At the harmonic transition-state theory on optB88-vdW//rev-vdW-DF2 level, the CHCHN* → HCN* + CH* step on the Ni/Si-terminated NiSi(010) slab (bulk axes ordered b < a < c) (remark: the same calculation in rev-vdW-DF2 missed its lab check on barriers; the barrier may be too low, as DFT didn't follow the whole path) shows a decadic logarithm of the forward rate coefficient in s⁻¹ at 200 °C of -0.2, a decadic logarithm of the forward rate coefficient in s⁻¹ at 300 °C of 2.2, a decadic logarithm of the forward rate coefficient in s⁻¹ at 400 °C of 3.8 and a log10 of the reverse rate constant in s⁻¹ at 300 °C, per site at unit coverages of 2.6.
According to r²SCAN ΔSCF on r²SCAN+rVV10 geometries, a surface Al atom (bonded to 3 O, and to Cl of the adsorbate; 0.2 Å below the adsorbate-free surface's top heavy atom) beside intact adsorbed AlCl3 on clean a-Al₂O₃ slab (adsorbate coverage of 0.90 per nm²) (remark: its lab check passed, but had no case like this; one small patch, and a learned potential made the glass; partly dissociated, with a bond stretched by over 18%; a bond of the surface opens) has an E_B(Al 2p3/2) − E_B(substrate Al 2p3/2) of 0.45 eV, an initial-state contribution to the Al 2p3/2 core-level shift relative to the substrate peak of 0.24 eV and a final-state (screening) contribution to the Al 2p3/2 binding energy shift from the substrate line of 0.21 eV.
At the r²SCAN ΔSCF on r²SCAN+rVV10 geometries level, a C atom (bonded to H and 2 C; C-C 1.38 to 1.43 Å) of intact adsorbed Ru(EtCp)2 on buckled-dimer Si₀.₅Ge₀.₅(100)p(2×2) surface without adsorbates (adsorbate coverage of 0.82 per nm²) (remark: not checked against measurements; one random arrangement of the alloy; partly dissociated, with a bond stretched by over 18%; less sure, as electrons probably drifted into a level that the hole pulls down) shows a core-level C 1s binding-energy shift (relative to C bonded to H, 2 C and Ru in gaseous Ru(EtCp)2, 1.43, 1.43 and 2.18 Å from its heavy neighbours) of -0.79 eV and a final-state (screening) part of the C 1s shift (relative to C bonded to H, 2 C and Ru in gaseous Ru(EtCp)2, 1.43, 1.43 and 2.18 Å from its heavy neighbours) of -1.87 eV.
At the PBEsol ΔSCF on r²SCAN+rVV10 geometries level, a Ti atom (bonded to 4 F, and to 2 O of the surface) of intact adsorbed TiF4 on hydroxylated α-quartz SiO₂(0001) (9.7 geminal OH/nm²) (adsorbate coverage of 0.70 per nm²) (remark: not checked against measurements; less sure, as electrons probably drifted into a level that the hole pulls down; less sure for a transition metal in a compound) shows a Ti 2p3/2 BE shift from Ti with 4 bonded F neighbors in TiF₄ vapor of -2.21 eV.
According to HISS, a Ge vacancy with added H near the interface of pseudomorphic Si0.5Ge0.5 on Si(001) (within Si₀.₅Ge₀.₅, 3.5 Å from interface no. 1) (remark: one site in one model; a nearby site is lower; a lower state of another sort isn't counted; not checked against measurements) has a dissociation energy for release of a free H atom, defect charge q = 0 in both initial and final states of 3.13 eV and a H binding energy E_b (free-atom reference, E_F at the Si₀.₅Ge₀.₅ VBM, positive = bound) of 3.13 eV.
According to r²SCAN+rVV10, Fe_5 on F-terminated TiN(111), F filling every site of the next N layer (lowest-energy flat-lying configuration) (remark: an idealized termination) has a shortest Fe-Fe internuclear distance in the cluster of 2.23 Å, a minimum distance to surface F atoms of 2.19 Å, a total Bader charge of the cluster of 1.03 e, a μ_spin(cluster), Hirshfeld of 16.8 Bohr magnetons and an adhesion energy relative to the free cluster frozen in its supported geometry (positive = bound) of 1.46 eV.
At the HSE06 level, V_Ga near the Al₂SiO₅/GaN(0001) interface (6.1 Å into GaN from interface 1, Ga-face (0001) GaN against Al₂SiO₅, site bonded to 4 N, E_F at the GaN VBM, μ_Ga from α-Ga) (remark: one site in one model; a hybrid's energy for a metal is a doubtful reference; not checked against measurements) shows a defect formation energy in charge state 0 of 7.83 eV, a defect formation energy in charge state -1 of 9.14 eV, a defect formation energy in charge state -2 of 10.89 eV and a defect formation energy in charge state -3 of 13.04 eV.
According to harmonic transition-state theory on optB88-vdW//rev-vdW-DF2, the surface step H₂* + F* → HF* + H* on the mixed Al/Rh-terminated RhAl(110) surface carrying 9.9 preadsorbed F per nm² (1.01 nm² surface supercell) (remark: the same calculation in rev-vdW-DF2 missed its lab check on clean surfaces' barriers; the surface itself rearranges; the layer rearranges into a lower form than its reference; the layer has a lower arrangement that the search missed; the barrier may be too high, as the path starts above the reactants' lowest state; the search may have missed a lower arrangement of the layer; may include a further rebuilding of the surface; only an estimate, as no saddle converged) has a log10 of the reverse rate constant in s⁻¹ at 300 °C, per site at unit coverages of 7.1.
According to r²SCAN + Landauer transport, Ni substituting for Sc at the Σ3 (112)[1-10] symmetric tilt grain boundary in L12 Al3Sc (0.61 solute atoms per nm²) (remark: this method missed its lab check on pure metals' clean boundaries; may not be converged) has a ΔRA relative to the clean boundary of 0.12 fΩ m², a RA of 1.90 fΩ m², an average electron reflection coefficient of 51.6 % and an area-normalised Landauer conductance, G/A of 0.2718 ×10¹⁵ S/m².
According to PBEsol, the band of the symmetric Ru-O stretch of O bonded to C and three Ru (mixed with the motion of the slab's own bonds; skeletal bend at Ru bonded to O and 9 Ru; one mode per cell) at the reacting site before the step OMe* → O* + CH3* (earlier: OMe is adsorbed alone) on bare Ru(0001) surface (1.0 nm² supercell) (remark: not checked against measurements) has an IR intensity per cell with the field normal to the surface of 0.4 km/mol.
According to harmonic transition-state theory on r²SCAN+rVV10//rev-vdW-DF2, the Cl-loss step SiBrCl* → SiBr* + Cl* on the ScSi(010) slab (Sc/Si-terminated, bulk cell edges c < a < b) (remark: the same calculation in rev-vdW-DF2 missed its lab check on barriers; an adsorbate has partly split; the barrier may be far too high, as the path may not begin at the reactant's lowest pose; the saddle is mainly another motion than the bond's breaking) has a log10 of the reverse rate constant in s⁻¹ at 300 °C, per site at unit coverages of -5.2.
According to ωB97X-D3(BJ), the MoCl₄ + Si₂Cl₆ → Mo(SiCl₃)Cl₃ + SiCl₄ silylation transition state in the gas phase (via the spin-triplet route) has a d(Mo–Cl) of the breaking bond of 2.36 Å, a Mayer bond order of the breaking Mo–Cl bond of 0.92, a breaking Si–Si bond length of 2.87 Å, a Mayer bond order for the silicon–silicon bond being cleaved of 0.27, a forming Mo–Si bond length of 2.55 Å and a MBO of the forming Mo–Si bond of 0.66.
According to HSE06 on r²SCAN geometries, a Ga atom (neighbours O at 1.84, 1.86 and 1.93 Å; H at 1.58 Å; nearest metal In at 2.90 Å; 1.58 Å from the defect) at an O vacancy with one H 6.0 Å away (charge -1; as H on metal; the missing O was bonded to 1 In and 2 Ga; the metals nearest to the vacant site are In at 2.0 Å, Zn at 2.3 Å, Ga at 2.5 Å, Ga at 3.0 Å and In at 3.1 Å) in amorphous In-Ga-Zn oxide (In:Ga:Zn = 2:3:1) (remark: such values missed their lab check; a learned potential made the glass; it may ionize in a larger cell; metals trap two of the electrons, and in HSE06 such forms are almost never as stable as charge +1; the sign means little, as η is near 1) has a ⁷¹Ga QCC (C_Q) of -21.2 MHz and an asymmetry parameter of the nuclear quadrupole interaction of 0.92.
At the r²SCAN+rVV10 with HSE06 band edges level, interstitial Pt in ZnTe (F-43m) (remark: a lower state may be missing; a charge may not be stable) shows a lowest stable charge state q of -2 e.
At the dielectric-dependent r²SCAN hybrid on r²SCAN geometries level, interstitial Ti at the 90° Shockley partial in Ge (Fd-3m) (Burgers vector 1/6⟨112⟩, line along ⟨110⟩, glide plane (111), core structure: glide set, with the double-period reconstruction, one defect per 16.1 Å of line) (remark: the same calculation in r2SCAN missed its lab check in Si; an electronic state is unsure) shows a segregation energy from the bulk (charge state +1) to the dislocation core (charge state 0), Fermi level at mid-gap, sign chosen so that positive means attraction of 0.90 eV.
According to HSE06, the (C_{O}–Sc_{Zr}) defect complex in m-ZrO₂ (charge +1, spin 1, on the O site with 3 Zr at a mean 2.09 Å, about C1 symmetry, nucleus: C with 1 O at 1.31 Å, 1 Sc at 2.37 Å and 3 Zr at 2.37 to 2.83 Å, part of the defect and with the most spin) has an A(¹³C) principal value (smallest in magnitude) of -6.52 MHz, an intermediate-magnitude principal value of the ¹³C hyperfine tensor of 80.5 MHz, a principal ¹³C hyperfine coupling constant of largest magnitude of 90.1 MHz and a core-polarization contribution to the ¹³C isotropic hyperfine coupling constant of -66.3 MHz.
At the RPBE//r²SCAN+rVV10 level, the reaction O-H* + ZnEt2 → O-ZnEt* + C2H6 (first ligand exchange) on monoclinic HfO₂(1̄11) surface, hydroxylated to 2.3 terminal OH nm⁻² and 2.3 bridging OH nm⁻², with 2.3 H₂O nm⁻² (surface cell area 1.31 nm²) (remark: not checked against measurements; other bonds change too) shows a reaction energy ΔE, separated reactants → separated products of -0.24 eV, a reaction energy ΔE, separated reactants → adsorbed products (before desorption) of 0.04 eV and a product desorption energy of -0.28 eV.
At the r²SCAN-D4/SMD//B3LYP-D4 level, Al–N bond cleavage in Al(OH)F(H₂O)-NHAl(OH)₂(H₂O) (a cluster model of AlN) by HF together with H₃O⁺ in aqueous solution (with 3 extra waters treated explicitly, 1 mol L⁻¹ preassembled etchant, metal first coordinates the incoming group) (remark: this method missed its lab check; the change with temperature is unreliable; the metal has fewer neighbors than in many solids, so may react far more easily than its film; the metal may hold too few waters; ωB97M-V's barriers on metals are below measured ones; forms with a further bridge, which can be much lower, were left out) shows a log₁₀(k_TST/s⁻¹) per bond (80 °C, [preassociated etchant] = 1 M) of 4.8.
According to r²SCAN, Ti_Ru in a-Ru₅₀Zr₅₀ (average over sites) (remark: a learned potential made the glass) has a Bader charge of Ti of 0.87 e, a QTAIM atomic volume of Ti of 12.9 Å³, a magnetic moment on Ti of 0 Bohr magnetons and a distance from Ti to its nearest neighbor of 2.42 Å.
According to r²SCAN+rVV10//rev-vdW-DF2, the NO* → N* + O* step on the mixed Hf–N-terminated HfN(100) slab (remark: the same calculation in rev-vdW-DF2 missed its lab check; the path may rise further; only an estimate, as no saddle converged) has a reaction barrier measured from the adsorbed reactant of 0.23 eV.
At the r²SCAN+rVV10 level, P21/c-phase ZrO₂ with 6.25% of the cation sites taken by Al and 3.12% of the anion sites taken by H (0 GPa, Zr₃₀Al₂O₆₂H₂ quasirandom supercell, single configuration) shows an effective coordination number of H of 2.2 and a mean interatomic distance from H to its bonded neighbors of 2.063 Å.
According to r²SCAN+rVV10, polar orthorhombic (Pca21) ZrO2 with La on 6.25% of the cation sites and Ta on 6.25% of the cation sites (clamped to the polar phase's (001) plane at -2% biaxial strain, in its own lowest orientation, one quasi-random Zr28La2Ta2O64 cell) has an effective coordination number of O of 3.3 and a mean interatomic distance from O to its bonded neighbors of 2.141 Å.
According to HSE06, the (N_{C}–Vac_{C}) defect complex in 4H-SiC (P6₃mc) (C h site and C k site, spin polarization 0 μB at q=+3, 1 μB at q=+2, metastable atomic arrangement at q=+2) (remark: the pair isn't bound at some charges; from an extrapolated curve; such barriers missed their lab check, and real ones can be far lower) has a classical electron trapping barrier from configuration-coordinate potential energy curves, defect charge +3 before capture of 1.26 eV.
At the rev-vdW-DF2//r²SCAN+rVV10 level, the etch step (*N)(*O)2Si(NH2) + HF(g) + NH3(g) → (*N)(*O)2SiF + NH3(g) + NH3(g) (HF replacing NH2, with NH3 as the proton's relay) on a-Si₂N₂O (1.7 NH₂ nm⁻², 3.4 OH nm⁻², 3.4 NH nm⁻²) (cleavage of the 1.71 Å bond of the Si initially coordinated by O at 1.63 and 1.64 Å and N at 1.71 and 1.72 Å, cell area 1.18 nm²) (remark: not checked against measurements; its edge-sharing tetrahedra may be unusually reactive; one patch of a glass that a learned potential made; one site of one small amorphous model; the surface is metastable, as it has a lower form) shows an overall reaction energy (isolated reactants to isolated products) of -0.84 eV, an energy of the adsorbed products relative to the separated reactants of -2.11 eV and a combined desorption energy of the two volatile products of 1.27 eV.